Calculated properties

BaGa2I6 (#146) by r²SCAN+U ΔSCF, scaled to measurement -> estimated energy of Ce³⁺'s lowest 4f-5d absorption 3.00 eV
Th3Pd2Si4 (#12), (40-1) face by r²SCAN -> surface energy 1.4 J/m2
Mn2TiO4 (#95), gap: HSE06, wavelength: 589, thickness: 500 by r²SCAN+U -> computed Kane energy of the transition across the least direct gap 0.05 eV
Hf5Ga4 (#62) by r²SCAN, with faces that a learned potential relaxed and DFT didn't -> formation energy of a 5 nm particle, from slabs that a learned potential relaxed and DFT didn't -0.226 eV per atom
Sc12Co6Te (Im-3), (111) surface by r²SCAN -> work function 3.6 eV
BiGeTe3 (#162) by r²SCAN+rVV10, without spin-orbit coupling, averaged at 300 K, over all directions -> mean hole mass 0.49 mₑ
CoTcAs2O6 (#15) by r²SCAN+U -> density 5.05 g/cm³, energy above competing phases 80 meV/atom
Sr4Ti3O10 (I4/mmm), Al on Ti's site by the study of a defect (r²SCAN, along one configuration coordinate) -> width of the defect's emission band at half its height, at 300 K 0.69 eV, defect's Huang-Rhys factor 19.8
Th2GeI2 (#166) by rVV10 -> energy of formation -1.0 eV/atom
otavite (CdCO3) (R-3c) by derived from HSE06, and from the study of self-trapping (r²SCAN+rVV10, with the carrier's self-interaction removed), with any spin-orbit correction -> computed band gap, with any spin-orbit shift, less the depth of the self-trapped hole's level 3.61 eV
Mo3B2 (#127) by r²SCAN -> volume 11 Å³/atom
TaPt2 (Immm) by r²SCAN -> net moment 0.0 μB/atom
Ca3La2Ag3NbF18 (#6) by r²SCAN -> volume 13 Å³/atom
3R-GaSe by vdW-DF3-opt2 -> step in the vacuum level across a free layer 0.00 eV
InGaBi2 (#122) by r²SCAN -> energy of formation -0.1 eV/atom
CuGa5Se8 (P-42m) by the study of doping limits (r²SCAN, against HSE06's band edges) -> n-type doping limit below the conduction-band bottom 0.38 eV, p-type doping limit above the valence-band top 0.25 eV, lower doping limit 0.25 eV
Co (#225) by r²SCAN -> energy of formation 0.0 eV/atom; vs experiment: formation enthalpy 0.11 kcal/mol, or 0.00477 eV/atom (face-centered cubic, 298 K, relative to hexagonal Co)
Ca2VO3 (#164), (10-12) face by HSE06, as a correction to r²SCAN+rVV10 -> ionisation energy by HSE06 2.30 eV, electron affinity by HSE06 -0.73 eV
NaYHgS3 (#63), (010) face by HSE06, as a correction to r²SCAN+rVV10 (remark: the crystal distorts in a learned potential) -> ionisation energy by HSE06 at the most stable face 4.69 eV, electron affinity by HSE06 2.21 eV
Cs2HgF4 (#139) by r²SCAN+rVV10 -> volume 22 Å³/atom
wurtzite MgTe by r²SCAN -> density 3.73 g/cm³, energy above competing phases -525 meV/atom, cohesive energy 3.05 eV/atom; vs experiment: density 3.85 g/cm³ (wurtzite); MgTe (phase not stated): cohesive energy 571 kJ/mol (heats of formation)
Nb2Fe3Co (#194) by PBEsol -> energy of formation -0.2 eV/atom
Mn7InN2 (#225) by r²SCAN (remark: the magnetic order is undecided) -> largest atomic moment 3.88 μB, magnetisation 0.00 T, size of the spin polarisation at Fermi level 0.00 %, lead of parallel spins over the best other order -76 meV per magnetic atom
tetragonal scheelite BiVO4 by G0W0 from r²SCAN, before the exciton -> computed band gap by G0W0, before the exciton 3.50 eV